Formula & Symmetry & System & Functional & Calculated minimum direct energy gap [eV] \\
\hline
CsScH₂P₂O₈ & P2₁/c & - & HSE06 & 7.134 \\
BiSb$_3$S$_2$Se$_2$Te$_2$ & Pm & ε_[100] = -3.6%, uniaxial & r2SCAN+D3(BJ) & 0.421 \\